amorphous In-Ga-Zn oxide (In:Ga:Zn = 3:1:1), O atom (bonded to 2 In and 1 Ga; 2.93 Å from the defect) at an O vacancy holding one H (charge +1; as H on metal; the missing O was bonded to 2 In and 1 Ga; nearest metals Ga at 1.8 Å, In at 2.1 Å, In at 2.6 Å, In at 3.2 Å and In at 3.7 Å) | r2SCAN meta-GGA (remark: not checked against measurements; a learned potential made the glass; without the cell's charged background, about 0.2 eV higher per unit of positive charge; with the core hole its sign may differ) | O 1s BE shift (initial state only) vs. mean O BE of the defect-free film 0.16 eV | initial-state O 1s core-level shift (CLS) from the same atom's binding energy in the pristine structure 0.08 eV
Au3 Hf1 (Pmmn), (010) top surface, current along [100], single crystal with fully diffuse surfaces, with the a axis shorter than b | r2SCAN + a Boltzmann size-effect model (remark: not checked against measurements; its bulk resistivity comes from a calculation that missed its lab check) | electrical resistivity at T = 295 K for a square cross-section interconnect line with 5 nm width 59.8 micro-ohm cm | electrical resistivity at T = 295 K for a square cross-section interconnect line with 10 nm width 39.6 micro-ohm cm | electrical resistivity at T = 295 K for a square cross-section interconnect line with 20 nm width 29.9 micro-ohm cm
amorphous 3:2:1 indium-gallium-zinc oxide, In atom (neighbours O at 2.12, 2.14, 2.15 and 2.19 Å; H at 1.76 Å; nearest metal Ga at 3.15 Å; 1.76 Å from the defect) at interstitial H (charge -1; as H on metal; nearest metals In at 1.8 Å, Zn at 2.1 Å, Ga at 2.7 Å, Zn at 3.1 Å and Ga at 3.5 Å) | LAK ΔSCF on r2SCAN geometries (remark: not checked against measurements; a learned potential made the glass; usually not the lowest form at this charge; without the cell's charged background, about 0.2 eV higher per unit of positive charge) | indium 3d core-level binding energy minus its mean value in the film without defects -0.33 eV
amorphous In-Ga oxide (In:Ga = 3:1), O atom (bonded to 4 In; 1.87 Å from the defect) at interstitial H (charge +1; as a hydroxyl; nearest metals In at 2.6 Å, Ga at 2.6 Å, Ga at 2.7 Å, In at 2.9 Å and In at 2.9 Å) | r2SCAN meta-GGA (remark: not checked against measurements; a learned potential made the glass; without the cell's charged background, about 0.2 eV higher per unit of positive charge; with the core hole its sign may differ) | O 1s BE shift (initial state only) vs. mean O BE of the defect-free film -0.07 eV | initial-state O 1s core-level shift (CLS) from the same atom's binding energy in the pristine structure 0.32 eV
isolated O adatom on Au(100) | transition-state theory on PBEsol with r2SCAN+rVV10's prefactor (remark: the same calculation in r2SCAN+rVV10 missed its lab check on barriers; only a scale, as the barrier is under 3 kT) | per-path rate constant for hopping in the lowest-barrier direction at 25 °C 5.2e+11 s⁻¹ | per-path rate constant for hopping in the lowest-barrier direction at 100 °C 7.9e+11 s⁻¹ | per-path rate constant for hopping in the lowest-barrier direction at 250 °C 1.3e+12 s⁻¹ | per-path rate constant for hopping in the lowest-barrier direction at 400 °C 1.7e+12 s⁻¹
vacuum-separated HfO₂ (011) slab containing 8 cation planes and constructed from the non-centrosymmetric orthorhombic structure (space group Pca2_1), polar axis c, at +1.5% biaxial strain, with 1 × (OH⁻ added on the positive face and H⁺ added on the negative face) per 38 Å² cell | r2SCAN+rVV10 (remark: not checked against measurements; the bare film is only metastable) | formation energy per pair of surface charges from the clean film and H₂O (negative when energetically favoured) -2.883 eV
vitreous GeSe₂, one triplet O2 molecule, at one cell's lowest site, centred 3.61 Å from the nearest atom of the undisturbed glass, closest contact O to Se 3.49 Å | r2SCAN on r2SCAN+rVV10 geometries (remark: not checked against measurements; a learned potential made the glass; the search can miss sites where the gas takes an electron or reacts) | energy of solution from the gas phase (negative if energetically favourable) -0.08 eV
amorphous-phase In₂O₃, O atom (bonded to 4 In; 2.69 Å from the defect) at an O vacancy holding one H (charge +1; as H on metal; the missing O was bonded to 4 In; nearest metals In at 2.1 Å, In at 2.1 Å, In at 2.4 Å, In at 2.5 Å and In at 3.5 Å) | LAK on r2SCAN geometries (remark: such values missed their lab check; a learned potential made the glass) | ¹⁷O C_Q -1.66 MHz
the product complex of the gas-phase ligand exchange Pt(CH3)2(cod) + SiCl4 → Pt(CH3)(cod)Cl + SiCl3CH3, singlet; cod: 1,5-cyclooctadiene | ωB97X-D3(BJ) | length of the Pt–C bond that is cleaved in the reaction 4.47 Å | Mayer bond order (MBO) of the Pt–C bond cleaved during the reaction 0.00 | length of the Si–Cl bond that is cleaved in the reaction 4.45 Å | Mayer bond order (MBO) of the Si–Cl bond cleaved during the reaction 0.00 | Pt–Cl distance (bond formed in the reaction) 2.31 Å | MBO(Pt–Cl) for the bond formed during the reaction 0.74
2H-AlN, Be at the Al position adjacent to Mg at the Al position (BeAl–MgAl), charge -1, spin 1/2, about Cs symmetry, nucleus: Mg with 4 N at 1.98 to 2.20 Å, part of the defect, 2.2 Å from the atom with the most spin | HSE06 hybrid DFT | ²⁵Mg NQCC 19.3 MHz | quadrupolar asymmetry parameter η_Q 0.20 | Voronoi spin population of the atom 0.034 electrons | site-projected net spin of s character (PAW sphere) -0.001 electrons | spin-up minus spin-down p occupation in the atom's PAW sphere 0.009 electrons | d contribution to the site's PAW-sphere spin magnetisation 0.005 electrons
amorphous InGaZnO₄ bearing 6.9 OH groups per square nanometer, surface Zn atom (bonded to 4 O; 2.5 Å below the adsorbate-free surface's top heavy atom; one of 2 alike) beside the adsorbed product of the step O-InCl2* + H2O → O-InCl(OH)* + HCl (earlier: InCl3 monomer binds at O-H and loses Cl as HCl), coverage 0.86 per nm² | PBEsol ΔSCF on r2SCAN+rVV10 geometries (remark: its lab check passed, but had no case like this; one small patch, and a learned potential made the glass; the surface is metastable, as it has a lower form; its calibration, in a metal, may not carry over; the product may have lower forms) | binding energy E_b of the zinc 2p3/2 level with respect to the vacuum level of the surface without adsorbates (calibrated to one measured line) 1025.63 eV
amorphous ternary oxide containing indium and gallium in a mole ratio of 1 to 2, O atom (bonded to 1 In and 2 Ga; 3.38 Å from the defect) at interstitial H (charge +1; as a hydroxyl; nearest metals Ga at 2.4 Å, In at 2.6 Å, Ga at 3.1 Å, Ga at 3.2 Å and In at 3.2 Å) | HSE06 on r2SCAN geometries (remark: such values missed their lab check; a learned potential made the glass; includes a lasting rearrangement of the glass) | ¹⁷O C_Q 5.61 MHz
short-circuited VN(001)/KNbO₃(001)/VN(001) heterostructure with KNbO₃ in the tetragonal P4mm phase, 16 cation planes thick, ending in NbO2 below and KO above, rock-salt VN strained to fit the film, started as one domain, polarized toward the top interface, polarity named as it started | PBEsol on r2SCAN+rVV10 geometries (remark: the same calculation in HSE06 missed its lab check; the film split into two opposed domains, so its polarization and field are only means; carriers spilled into the film in r2SCAN+rVV10, so barriers and fields reflect a pinned band edge, not the interface; rough, as the potential in the film isn't linear) | E_C − E_F at the interface that the polarisation points away from -0.37 eV | conduction-band offset from the electrode Fermi level (P toward the interface) -0.72 eV | depth of the valence-band maximum below the electrode Fermi level (P away from the interface) 1.86 eV | depth of the valence-band maximum below the electrode Fermi level (P toward the interface) 2.20 eV
reaction Ni(CH2CHCH2)(Cp)* → Ni(cyclo[CCHCHCHCH])(CH2CHCH2)* + H* on Ni-terminated δ-Ni2Si(100) (axes b < a < c) precovered with 13.4 Si per nm², 1.05 nm² cell | RPBE//rev-vdW-DF2 (remark: the surface itself rearranges; DFT didn't follow the whole path) | activation barrier relative to the adsorbed reactant 1.25 eV | E_TS − E(gas-phase reactant) 0.28 eV
sinoite (Si₂N₂O), Mn at the Si position (MnSi), charge +1, spin 1, about C1 symmetry, nucleus: Mn with 1 O at 1.68 Å and 3 N at 1.75 to 1.76 Å, part of the defect and with the most spin | PBEsol on HSE06 geometries (remark: not checked against measurements) | e²Qq/h (⁵⁵Mn) 15.2 MHz
Ru(0001) with no preadsorbed species, band of the skeletal bend at C bonded to Ni, O and Ru (mixed with the skeletal bend at Ni bonded to three C and three Ru; the lower in wavenumber of 2 such; one mode per cell) at the reacting site after the step Ni(CO)4 → Ni(CO)3* + CO*, 1.0 nm² cell | rev-vdW-DF2 (remark: not checked against measurements; the product may have lower forms) | IR intensity per cell with the field normal to the surface 0.0 km/mol
cubic GaAs, Be at the Ga position adjacent to an As vacancy (BeGa–VAs), net spin 0 μB at charge 0 and 1 μB at charge -1, in a metastable form at charge 0 | HSE06 + one-dimensional multiphonon theory (remark: one charge is never the lowest (negative U); one vibration describes it poorly; such values missed their lab check badly, and real capture can be far faster) | direct multiphonon-emission cross section for conduction-band electron capture at 300 K, q = 0 7.7e-16 cm² | direct multiphonon-emission cross section for conduction-band electron capture at 150 K, q = 0 4.5e-16 cm² | direct multiphonon-emission cross section for conduction-band electron capture at 450 K, q = 0 7.8e-16 cm² | C_n (300 K, direct multiphonon capture, defect charge q = 0 before capture) 3.6e-08 cm³/s | E_a of the electron capture cross section around 300 K, defect initially in charge state 0 0.01 eV
amorphous 1:2:1 indium-gallium-zinc oxide, In atom (bonded to 5 O; 3.45 Å from the defect) at an O vacancy (charge +2; the missing O was bonded to 1 In and 2 Ga; nearest metals In at 2.4 Å, Ga at 2.4 Å, Zn at 2.7 Å, Zn at 2.8 Å and Zn at 3.0 Å) | LAK on r2SCAN geometries (remark: such values missed their lab check, which had only other elements; a learned potential made the glass) | ¹¹⁵In nuclear quadrupole coupling constant (C_Q) -240 MHz
wurtzite GaN (P63mc), As on N's site next to Mn on Ga's site, in its lowest form at each charge | HSE06 hybrid DFT (remark: not checked against measurements) | CTL (0/-1) referenced to the valence band edge, cell volume changed hydrostatically by -1.5% 2.584 eV | CTL (0/-1) referenced to the valence band edge, cell volume changed hydrostatically by +1.5% 2.453 eV | defect level E(0/-1) − E_v, (001) biaxial strain of -2% 2.397 eV | defect level E(0/-1) − E_v, (001) biaxial strain of +2% 2.463 eV | ε(0/-1) − E_VBM for the lowest-energy orientation under [100] uniaxial stress at -1% strain 2.463 eV | ε(0/-1) − E_VBM for the lowest-energy orientation under [100] uniaxial stress at +1% strain 2.498 eV
wet-etch intermediate for aqueous cleavage of the Si-N bond in Si(NHSiH₃)₂(NH₂)-NH₂, a cluster representing silicon nitride, by H₂F₃⁻, 3 further explicit waters, etchant at 1 mol/L, associative path; at this point: adduct | B3LYP-D4/C-PCM | Si–N(leaving group) distance 1.991 Å | interatomic distance between Si and F in the new bond 1.740 Å | angle between the newly formed bond and the leaving-group bond 180 °
amorphous SiO₂ with an orthorhombic Hf₀.₅Zr₀.₅O₂(100) overlayer, Zr atom (bonded to 1 N at 1.95 Å and 6 O at 2.12 to 2.37 Å; bonded to the added N; 1.5 Å into the orthorhombic Hf0.5Zr0.5O2 from the interface) at an O vacancy with added N (charge -1; 0.8 Å into the orthorhombic Hf0.5Zr0.5O2 from the interface) in a stack | r2SCAN ΔSCF on HSE06 geometries (remark: atoms' shifts narrowly missed their lab check; one small model of the interface; the alloy is an ordered stand-in) | Zr 3d core-level shift (CLS) referenced to the same atom in the defect-free cell -1.01 eV
antipolar orthorhombic (Pbca) ZrO2 with Se on 3.12% of the anion sites, stress-free, Zr32O62Se2 cell | DFT-LDA (remark: not checked against measurements) | short lattice constant of the pseudocubic cell 5.032 Å | middle pseudocubic lattice parameter 5.058 Å | longest edge of the pseudocubic cell 5.253 Å
Cu(CH₃C(CH₂)CH₃)* → Cu* + CH₃C(CH₂)CH₃* on the Al/Cu-terminated θ-CuAl₂(101) surface | r2SCAN+rVV10//rev-vdW-DF2 (remark: the same calculation in rev-vdW-DF2 missed its lab check) | activation barrier relative to the adsorbed reactant 0.61 eV
first transition state in the aqueous cleavage of the Si-O bond of SiF-O at a corner of the prism Si6O9, on the edge between its two triangles, whose other corners bear H (a cluster model of SiO2) by HF2⁻, 3 further explicit waters, etchant at 1 mol/L, associative path; at this point: Si-F forms | B3LYP-D4/C-PCM | Si–O(leaving group) distance 1.629 Å | imaginary frequency magnitude 131 cm^-1 | internuclear distance of the nascent Si–F bond 2.299 Å | angle between the forming bond and the leaving-group bond 81 °